CH3CH(CH3)CH2C(CH3)CH3_ads on ruthenium (0001) | rev-vdW-DF2 | q_ads (Bader): -0.20 e | work function shift on adsorption at 1 adsorbate per 1.02 nm²: -0.97 eV | highest harmonic wavenumber of the adsorbate: 3045 cm-1
gas-phase ion-pair formation e⁻ + SH(OiPr) → SH⁻ + OiPr⁺ (rearranged) + e⁻ | PBE0-D3(BJ)//ωB97X-D3(BJ) (remark: not checked against measurements) | E_th (thermochemical, 0 K): 5.95 eV
Zr in P63/mmc, substitutional aluminum atom | RPBE on r2SCAN geometries (remark: not checked against measurements) | solution energy of Al relative to bulk Al: -0.79 eV
Sn2Cu2Sr in C2/m, crystal structure from r²SCAN, cell edges b, c, a in order of increasing length | HSE06 + Boltzmann transport with a constant relaxation time (remark: the same calculation in r2SCAN missed its lab check on Hall coefficients for a constant mean free path) | orientation-averaged normal Hall coefficient at 295 K (low field, negative for n-type conduction): 1.64 ×10⁻¹⁰ m³/C
clean Cu(111), O atom (bonded to N, and to Cu of the surface; one of 2 alike) of intact adsorbed NO2, θ = 1.14 nm⁻² | PBEsol ΔSCF on r2SCAN+rVV10 geometries | O 1s XPS peak position on a Fermi-referenced binding-energy scale calibrated with one measured line: 531.69 eV
Ga2O3 (amorphous), Ga atom (with a share of the trapped electrons; neighbours O at 1.90, 1.92 and 1.95 Å; nearest metal Ga at 2.51 Å; 1.22 Å from the defect) at an O vacancy (charge 0; the missing O was bonded to 3 Ga; nearest metals Ga at 1.2 Å, Ga at 1.9 Å, Ga at 2.5 Å, Ga at 3.3 Å and Ga at 3.4 Å) | r²SCAN (remark: not checked against measurements; a learned potential made the glass; includes a lasting rearrangement of the glass; with the core hole its sign may differ) | initial-state contribution to the Ga 1s binding energy shift from the average over Ga atoms in the defect-free film: 0.35 eV | initial-state ΔBE(Ga 1s) vs. the same atom without the defect: 0.15 eV
LaF3(0001), ligand transfer F* + HCl → Cl* + HF, which hands Cl to a top La atom (originally bonded to 9 F), 1.33 nm² cell | HSE06-D3(BJ)//r2SCAN+rVV10 (remark: r2SCAN+rVV10 missed its lab check on barriers) | reaction barrier with respect to the adsorbed reactant: 0.15 eV | energy of the TS referenced to the separated reactants: -0.40 eV | E_TS − E_products(ads): 0.37 eV | largest cumulative energy rise from any state to a later one on the reaction and desorption pathway: 0.46 eV
Si (001) (2×1 phase, H-capped elsewhere), band of the twist of GeH2 bonded to two Si (mixed with the wag of GeH2 bonded to two Si; one mode per cell) at the reacting site before the step Cl* + H* → HCl(g) (with one atom from each of two neighbouring top atoms that aren't dimerised (SiH-Cl and GeH-H); each site atom also has an outer H), simulation cell of 2.4 nm² | GGA-PBEsol (remark: not checked against measurements; rough, from few k-points) | integrated IR absorption intensity per cell, summed over both in-plane polarisations: 230 km/mol
hydroxylated monoclinic ZrO2 (-111) surface with a bridging OH density of 4.5 nm⁻², reaction O-H* + Ru(tmm)(CO)3 → O-Ru(CO)3(tmm·H)* (Ru(tmm)(CO)3 = tricarbonyl(trimethylenemethane)ruthenium) at a full inhibitor layer of butylphosphonic acid (bound by BuPO3H2 + OH* → PC4H10O3* + H2O; 4.5 per nm²), 1.33 nm² periodic slab, gas held at 10 Pa | transition-state theory on optB88-vdW//r2SCAN+rVV10 (remark: not checked against measurements; a structure isn't fully relaxed; from a constrained structure, not a true saddle; other bonds change too; the final products' energy is unknown; the reference layer relaxed to a lower form; with estimated vibrations) | lg(r_net / s⁻¹) per site, competing pathways excluded, T = 150 °C: -79.3 | lg(r_net / s⁻¹) per site, competing pathways excluded, T = 250 °C: -64.2 | lg(r_net / s⁻¹) per site, competing pathways excluded, T = 350 °C: -53.9
amorphous InGaZnO4 cooled from the melt at 270 K/ps, O atom (bonded to 1 In, 1 Ga and 1 Zn; to 1 In, 2 Ga and 1 Zn without the defect; 2.38 Å from the defect) at an O vacancy (charge +2; the missing O was bonded to 1 In, 1 Ga and 2 Zn; nearest metals Zn at 1.6 Å, In at 2.3 Å, Zn at 2.3 Å, Ga at 2.7 Å and In at 3.4 Å) | r²SCAN (remark: such values missed their lab check; a learned potential made the glass) | oxygen-17 quadrupolar coupling C_Q: 4.93 MHz | asymmetry parameter of the nuclear quadrupole interaction: 0.18
Ruddlesden-Popper Sr2TiO4 with 2 La for Sr and 2 Sc for Ti in 4 formula units, lowest arrangement found, stress-free, space group Pc, the ideal Ruddlesden-Popper cell's axes a ≤ b | PBEsol on r2SCAN+rVV10 geometries (remark: not checked against measurements) | mean Ti Born charge Z* parallel to a: 5.92 e | mean Born effective charge Z*_bb of Ti: 5.92 e | average c-axis Born charge of titanium: 4.88 e | mean Sc Born charge Z* parallel to a: 4.85 e | mean Born effective charge Z*_bb of Sc: 4.85 e | average c-axis Born charge of scandium: 3.78 e
amorphous phase of HfO2, one Ar atom, at the bottleneck of one simulation cell, within a ring of 4 Hf and 4 O, centered 2.03 Å from the nearest atom of the unperturbed glass, shortest contact Ar···O 2.41 Å | r2SCAN+rVV10 (remark: a learned potential made the glass; bonds of the glass change; a lower path may be missing) | hopping distance for the barrier crossing: 2.8 angstrom | Δr_max of the glass atoms (initial to final state of the jump): 0.5 angstrom | E_m of that single hop from its higher-energy site (coarser settings): 0.45 eV | E_TS − E(deeper site) for that single hop at coarser settings: 1.30 eV